First-principles data

Calculations on the Mo (bcc) grain boundary (Σ3, twist, (110) plane) with Si solute (one solute atom per 0.84 nm²) with DFT (PBEsol) (remark: only its sign in r2SCAN was checked against measurements) yield a Rice-Wang change in work of separation per solute atom, solute at its most stable site on either fracture surface (negative if embrittling) of -0.96 eV.
Calculations on Cl-doped Σ9 (114)[1-10] symmetric tilt grain boundary of fcc Cu (one solute atom per 1.08 nm²) with DFT (r2SCAN) (remark: only its sign was checked against measurements) yield a solute-induced change in the work of separation per solute atom in the Rice-Wang model, solute staying where cleavage leaves it (negative = embrittling) of -2.47 eV and a Δ(2γ_int), solute left at its as-cleaved site of -0.36 J/m2.
Calculations on F-doped Σ9 (221)[1-10] symmetric tilt grain boundary of fcc Rh (one solute atom per 0.87 nm²) with DFT (r2SCAN) (remark: only its sign was checked against measurements; the host has moments that may be an artifact) yield a Rice-Wang change in work of separation per solute atom, solute at its most stable site on either fracture surface (negative if embrittling) of -2.80 eV and a segregation-induced change in ideal work of fracture per unit area, solute at its most stable site on either fracture surface of -0.52 J/m2.
Calculations on P substituting for Cu at the (112)[1-10] symmetric tilt grain boundary in θ-CuAl2 (one solute atom per 0.83 nm²) with DFT (r2SCAN) (remark: not checked against measurements; the fracture surfaces are metastable) yield a Rice-Wang change in work of separation per solute atom, solute at its most stable site on either fracture surface (negative if embrittling) of -1.58 eV, a segregation-induced change in ideal work of fracture per unit area, solute at its most stable site on either fracture surface of -0.31 J/m2 and a free surface segregation energy E_seg (bulk CuAl2 substitutional reference, solute in its lowest-energy site on either fracture surface, exothermic negative) of -1.73 eV.
With RPBE, we obtain for Ag-doped Σ11 (113)[1-10] symmetric tilt grain boundary in fcc Ir (one solute atom per 0.86 nm²) (remark: only its sign in r2SCAN was checked against measurements) a solute-induced change in the work of separation per solute atom in the Rice-Wang model, solute staying where cleavage leaves it (negative = embrittling) of -1.38 eV.
With DFT (r2SCAN), we obtain for Ta at the (11-23)[1-100] symmetric tilt grain boundary of hcp Ru (one solute atom per 0.83 nm²) (remark: only its sign was checked against measurements; the host has moments that may be an artifact) a solute-induced change in the work of separation per solute atom in the Rice-Wang model, solute staying where cleavage leaves it (negative = embrittling) of 0.58 eV and a Δ(2γ_int), solute left at its as-cleaved site of 0.11 J/m2.
Calculations on C replacing Si at the commensurate interface of B20 CoSi(001) with O-terminated α-quartz SiO2(0001) (one solute atom per 1.54 nm², matched at 8:7 surface cells, rotated by 0°, SiO2 strained by 2.9% and 1.8%) with DFT (r2SCAN) (remark: this method missed its lab check; an idealized interface, with no sites tried inside the SiO2; the partner has distorted; the host has moments that may be an artifact; the interface was relaxed in a higher electronic state; the conductor would break within itself first; the fracture surfaces are metastable; the bare oxygen-rich face may have a lower form) yield a solute-induced change in the work of separation per solute atom in the Rice-Wang model, solute on the CoSi side after fracture (negative = embrittling) of -1.33 eV and a change in ideal work of separation per unit area on solute segregation, solute remaining on the CoSi surface of -0.14 J/m2.
Calculations on Zn substituting for Ni at the Σ3 (112)[1-10] symmetric tilt grain boundary in NiAl with the CsCl structure (one solute atom per 0.80 nm²) with RPBE (remark: not checked against measurements) yield a Rice-Wang change in work of separation per solute atom, solute at its most stable site on either fracture surface (negative if embrittling) of -0.86 eV.